IrSi2 [Fm-3m] / SevenNet-0 (machine-learned potential) / elastic stiffness constant C11 181.2 GPa / elastic stiffness constant C12 181.2 GPa / elastic stiffness constant C44 11.21 GPa
BaIn6Sn2 [P4/mmm] / hybrid DFT (HSE06) / elastic stiffness constant C11 32.07 GPa / elastic stiffness constant C12 39.85 GPa / elastic stiffness constant C13 33.23 GPa / elastic stiffness constant C33 49.77 GPa / elastic stiffness constant C44 10.58 GPa
Ge2Si9C5 [R3m] / PET-OMAD-S (machine-learned potential) / elastic stiffness constant C11 32.49 GPa / elastic stiffness constant C12 168.9 GPa / elastic stiffness constant C13 96.30 GPa / elastic stiffness constant C33 286.8 GPa / elastic stiffness constant C44 46.85 GPa
MoF6 [Im-3m], at 6 gigapascals / rev-vdW-DF2 / elastic stiffness constant C11 146.7 GPa / elastic stiffness constant C12 10.26 GPa / elastic stiffness constant C44 -11.76 GPa
Nb5Cr [P4/mmm] / MACE-MPA-0 (machine-learned potential) / elastic stiffness constant C11 280.4 GPa / elastic stiffness constant C12 142.6 GPa / elastic stiffness constant C13 126.6 GPa / elastic stiffness constant C33 278.1 GPa / elastic stiffness constant C44 -7.70 GPa
Na2InScSe4 [I-4], on the lattice of Na2InGaSe4 / PET-OMAD-S+D3(BJ) (machine-learned potential) (remark: doubtful: it relaxed to a cell whose proportions differ from the given one's by over 8%) / elastic stiffness constant C11 74.31 GPa / elastic stiffness constant C12 45.37 GPa / elastic stiffness constant C13 24.69 GPa / elastic stiffness constant C33 19.54 GPa / elastic stiffness constant C44 6.82 GPa
Al3Mo2Cu [P4/mmm], on the lattice of Ti3Mo2Cu / DFT (r2SCAN) (remark: doubtful) / elastic stiffness constant C11 36.37 GPa / elastic stiffness constant C12 81.49 GPa / elastic stiffness constant C13 150.6 GPa
Ti4Ta4TeSe3 [I4mm] / r2SCAN+D3(BJ) (remark: doubtful) / elastic stiffness constant C11 248.3 GPa / elastic stiffness constant C12 55.79 GPa / Poisson's ratio (Hill) 0.227 / isotropic aggregate VP 3.804 km s⁻¹
Pd3In [Fm-3m] / PET-OMat-S (machine-learned potential) / elastic stiffness constant C11 124.2 GPa / elastic stiffness constant C12 146.4 GPa / elastic stiffness constant C44 82.64 GPa
La2PdZnO6 [R-3] / MACE-MPA-0 (machine-learned potential) / elastic stiffness constant C11 179.3 GPa / elastic stiffness constant C12 174.4 GPa / elastic stiffness constant C13 100.4 GPa / elastic stiffness constant C33 197.8 GPa / elastic stiffness constant C44 40.78 GPa
BaY2N2 [I4/mmm] / SevenNet-l3i5 (machine-learned potential) / elastic stiffness constant C11 -43.91 GPa / elastic stiffness constant C12 256.7 GPa / elastic stiffness constant C13 18.39 GPa / elastic stiffness constant C33 24.91 GPa / elastic stiffness constant C44 10.99 GPa
LaCu3As2 [P-3m1] / PET-OMat-S (machine-learned potential) / elastic stiffness constant C11 165.1 GPa / elastic stiffness constant C12 69.85 GPa / elastic stiffness constant C13 58.03 GPa / elastic stiffness constant C33 140.5 GPa / elastic stiffness constant C44 -1.01 GPa
Hg2CuTi-type Mn2CuSi / SevenNet-l3i5 (machine-learned potential) / elastic stiffness constant C11 208.8 GPa / elastic stiffness constant C12 224.2 GPa / elastic stiffness constant C44 52.53 GPa
Co2WAl2 [I4/mmm] / PET-OMat-S (machine-learned potential) (remark: doubtful: the cell is unstable against strain in DFT) / elastic stiffness constant C11 166.7 GPa / elastic stiffness constant C12 212.8 GPa / elastic stiffness constant C13 117.3 GPa / elastic stiffness constant C33 170.0 GPa / elastic stiffness constant C44 48.91 GPa
UFe4Si4 [I4/m] / SevenNet-0 (machine-learned potential) (remark: not the ground state) / elastic stiffness constant C11 158.4 GPa / elastic stiffness constant C12 161.1 GPa / elastic stiffness constant C13 61.94 GPa / elastic stiffness constant C33 275.1 GPa / elastic stiffness constant C44 37.78 GPa
rock-salt NpBi / DFT-PBEsol (remark: doubtful: the cell is unstable against strain in DFT) / elastic stiffness constant C11 168.3 GPa / elastic stiffness constant C12 8.28 GPa / elastic stiffness constant C44 -11.46 GPa
KCoC4O4 [I-4] / PET-OMat-S (machine-learned potential) / elastic stiffness constant C11 19.19 GPa / elastic stiffness constant C12 3.19 GPa / elastic stiffness constant C13 11.43 GPa / elastic stiffness constant C33 20.65 GPa / elastic stiffness constant C44 5.94 GPa
PbMg4S3Se2 [I4mm] / PET-OMAD-S (machine-learned potential) / elastic stiffness constant C11 114.8 GPa / elastic stiffness constant C12 24.71 GPa / elastic stiffness constant C13 28.55 GPa / elastic stiffness constant C33 63.74 GPa / elastic stiffness constant C44 -7.13 GPa
Cu6Sn [R-3m] / MACE-MPA-0 (machine-learned potential) / elastic stiffness constant C11 194.1 GPa / elastic stiffness constant C12 92.25 GPa / elastic stiffness constant C13 74.21 GPa / elastic stiffness constant C33 193.5 GPa / elastic stiffness constant C44 22.40 GPa
Pd4Cd3 [R-3] / DFT (r2SCAN) (remark: doubtful: the cell is unstable against strain in DFT) / elastic stiffness constant C11 200.6 GPa / elastic stiffness constant C12 109.2 GPa / elastic stiffness constant C13 84.58 GPa / elastic stiffness constant C33 232.0 GPa / elastic stiffness constant C44 15.57 GPa
FeTa2Ga2 [P4/mbm] / PET-OMat-S (machine-learned potential) / elastic stiffness constant C11 193.5 GPa / elastic stiffness constant C12 205.3 GPa / elastic stiffness constant C13 151.3 GPa / elastic stiffness constant C33 203.7 GPa / elastic stiffness constant C44 133.0 GPa
CaZnSe2 [I-42d] / DFT (r2SCAN) (remark: doubtful: the cell is unstable against strain in DFT) / elastic stiffness constant C11 107.0 GPa / elastic stiffness constant C12 46.90 GPa / elastic stiffness constant C13 35.67 GPa / elastic stiffness constant C33 25.20 GPa / elastic stiffness constant C44 16.09 GPa
NaAgC2N2 [R-3m] / PET-MAD-S 1.6 (machine-learned potential) / elastic stiffness constant C11 24.69 GPa / elastic stiffness constant C12 9.19 GPa / elastic stiffness constant C13 17.22 GPa / elastic stiffness constant C33 141.2 GPa / elastic stiffness constant C44 -1.37 GPa
CaZrO3 [R-3c] / MACE-MPA-0 (machine-learned potential) / elastic stiffness constant C11 261.5 GPa / elastic stiffness constant C12 153.1 GPa / elastic stiffness constant C13 91.60 GPa / elastic stiffness constant C33 205.7 GPa / elastic stiffness constant C44 0.38 GPa
KHCl2 [R-3m] / PET-OMat-S+D3(BJ) (machine-learned potential) / elastic stiffness constant C11 12.88 GPa / elastic stiffness constant C12 11.56 GPa / elastic stiffness constant C13 11.57 GPa / elastic stiffness constant C33 25.51 GPa / elastic stiffness constant C44 -1.79 GPa
NaLiZnTe2 [I-4m2] / PET-OMAD-S (machine-learned potential) (remark: doubtful: the cell is unstable against strain in DFT) / elastic stiffness constant C11 59.29 GPa / elastic stiffness constant C12 6.00 GPa / elastic stiffness constant C13 10.34 GPa / elastic stiffness constant C33 50.68 GPa / elastic stiffness constant C44 -7.89 GPa
Li9Mg2GeO3 [P-3m1] / MACE-MPA-0 (machine-learned potential) / elastic stiffness constant C11 -44.45 GPa / elastic stiffness constant C12 150.0 GPa / elastic stiffness constant C13 11.97 GPa / elastic stiffness constant C33 90.87 GPa / elastic stiffness constant C44 16.93 GPa
PbZn4S3Se2 [R3m] / MACE-MPA-0 (machine-learned potential) / elastic stiffness constant C11 76.86 GPa / elastic stiffness constant C12 44.27 GPa / elastic stiffness constant C13 28.64 GPa / elastic stiffness constant C33 99.28 GPa / elastic stiffness constant C44 -18.21 GPa
TiRhAgSn [F-43m] / DFT-PBEsol (remark: doubtful: the cell is unstable against strain in DFT) / elastic stiffness constant C11 144.2 GPa / elastic stiffness constant C12 169.4 GPa / elastic stiffness constant C44 45.75 GPa
K2PdBr6 [R-3] / PET-OMat-S+D3(BJ) (machine-learned potential) (remark: doubtful: the cell is unstable against strain in DFT) / elastic stiffness constant C11 18.89 GPa / elastic stiffness constant C12 20.45 GPa / elastic stiffness constant C13 13.06 GPa / elastic stiffness constant C33 28.44 GPa / elastic stiffness constant C44 3.89 GPa
NaBe4As3 [P4/mmm] / DFT-PBEsol (remark: doubtful: the cell is unstable against strain in DFT) / elastic stiffness constant C11 150.6 GPa / elastic stiffness constant C12 4.01 GPa / elastic stiffness constant C13 18.09 GPa / elastic stiffness constant C33 76.95 GPa / elastic stiffness constant C44 -5.50 GPa
Mn2Pd5Co [P3m1] / SevenNet-l3i5 (machine-learned potential) / elastic stiffness constant C11 73.45 GPa / elastic stiffness constant C12 78.75 GPa / elastic stiffness constant C13 77.42 GPa / elastic stiffness constant C33 148.8 GPa / elastic stiffness constant C44 29.34 GPa